Simulation summary

- AuCo2CuO4 (space group R-3m, #166): r2SCAN+U net moment 0.00 μB per atom
- Po5Te4I (space group R-3m, #166): r2SCAN+rVV10 net moment 0.00 μB per atom
- PdNa2C4 (space group P2_1/c, #14): HSE06 net moment 0.00 μB per atom
- Ga2PdLi (space group Fm-3m, #225): r²SCAN net moment 0.00 μB per atom
- Ge3Te2Se (space group P-3m1): r2SCAN+rVV10 net moment 0.00 μB per atom
- PtSr4Sb2 (space group I-42d, #122): r²SCAN net moment 0.00 μB per atom
- Zr3WN6 (space group Cmc21): r²SCAN net moment 0.00 μB per atom
- NbTaNa2O4 (space group P-6m2, #187): r²SCAN net moment 0.00 μB per atom
- PbGeTe2 (space group R3m, #160): r²SCAN net moment 0.00 μB per atom
- KTaW2Si6N12 (space group P-62m): r²SCAN net moment 0.00 μB per atom
- Y3Ge5 (space group Fdd2): r²SCAN net moment 0.00 μB per atom
- Zr4YN4 (space group I4/m, #87): r2SCAN+rVV10 net moment 0.00 μB per atom
- MgSb2Se2S2 (space group C2/m): r²SCAN net moment 0.00 μB per atom
- Ga2HgSe2 (space group P-6m2, #187): r2SCAN+rVV10 net moment 0.00 μB per atom
- silver tetraiodozincate (space group Fd-3m, #227): r2SCAN+rVV10 net moment 0.00 μB per atom
- Mg2LiO2F (space group P-3m1, #164): r2SCAN+U net moment 0.00 μB per atom